We ran vdW-DF-cx on the PbSnSSe (11-20) surface [R3m, no. 160] (4.2 Å thick) and found that its electron affinity (EA) is 3.47 eV. When ordered AlP0.2As0.8 [R3m, no. 160] is calculated with MACE-MPA-0 (machine-learned potential), the G_VRH is 36.65 GPa, the E_Hill is 96.42 GPa, the single-crystal elastic constant C11 is 144.4 GPa, the single-crystal elastic constant C12 is 62.76 GPa, the single-crystal elastic constant C13 is 53.74 GPa and the single-crystal elastic constant C33 is 153.8 GPa. We ran PBE on the B1 magnesium oxide (110) surface (15.0 Å thick) and found that its ionization energy is 4.66 eV. Experimentally, MgO (Fm-3m) has an ionisation energy of 6.7 eV (MIES). When the RbHg2 (100) surface [Imma, no. 74] (8.0 Å thick) is calculated with r2SCAN, the density of states N(E) averaged over approximately E_F ± 0.2 eV is 0.533 states/eV per atom. When an Ag_S⁰ center in Ag2GaAlS4 [I-4, no. 82] (pure-element reservoirs, 32-atom supercell) is calculated with SevenNet-l3i5+D3(BJ) (machine-learned potential), the defect formation energy is 3.03 eV. We ran PET-OMat-S (machine-learned potential) on a Ru_Ti center in TiNbO4 [Pmma, no. 51] (1 of 4 replaced) and found that its substitutional energy is 5.67 eV. We ran PET-OMAD-S+D3(BJ) (machine-learned potential) on ordered AlAs0.5Sb0.5 [Pmn2_1, no. 31] and found that its Θ_D (elastic) is 312.9 K. We ran PBEsol on Cl substituting for Se (6-fold site) in a sheet of Bi2Se3 (under +1% of biaxial strain in its plane, 4.76% Cl) and found that its E_vac − E_F is 4.45 eV. We ran PBE on CoNiIn2 [P4/mmm, no. 123] and found that its density of states N(E) averaged over approximately E_F ± 0.2 eV is 0.457 states/eV per atom, its average electron speed at the Fermi level is 5.540 10⁵ m/s, its spin polarisation near the Fermi level is -0.96 % and its largest local spin magnetic moment μ_spin is 0.771 μ_B. When an Y_La center (site 1 of 2) in La2TaNbO8 [C2, no. 5] (1 of 4 replaced) is calculated with r2SCAN, the a is 7.238 Å, the b lattice parameter is 11.36 Å, the unit-cell edge length c is 5.161 Å, the mean dopant–neighbour distance over the 8 closest atoms is 2.406 Å and the ΔV_atom/V_atom is -2.773 %. We ran LDA on a neutral Sb-on-Ga antisite (next to 1 As and 3 Sb) in Ga2AsSb [P3m1] (36-atom cell) (remark: doubtful) and found that its net spin magnetic moment per cell is 0.001 μ_B. When the (110) surface of zinc-blende CdS [F-43m] (4.1 Å film) is calculated with WC, the electron affinity (EA) is 3.58 eV. When CdS (P63mc) is measured, the electron affinity is 4.5 eV (approximate value). We ran AM05 on a V_C⁰ center (site 2 of 3) in Si5C3Ge2 [P3m1, no. 156] (30-atom host supercell) and found that its density of states N(E) averaged over approximately E_F ± 0.4 eV is 0.212 states/eV per atom. When a neutral F interstitial in Si [I-43m] (46-atom cell) is calculated with PBE, the maximum atomic displacement in the host lattice is 0.761 Å. We ran PBE on a Mn_Ti center (site 1 of 2) in Ti3NbSi8 [Cm, no. 8] (1 of 6 replaced) and found that its density of states N(E) averaged over approximately E_F ± 0.4 eV is 0.387 states/eV per atom, its spin polarisation near the Fermi level is -2.37 %, its net spin magnetic moment per cell is 2.162 μ_B and its largest local spin magnetic moment μ_spin is 1.926 μ_B. We ran HSE06@PBE on the bismuth tantalate (110) surface [I4_1/amd, no. 141] (7.9 Å thick) and found that its calculated energy band gap is 4.36 eV. Measurements on bulk BiTaO4 (phase not stated) find a band gap of 2.7 eV.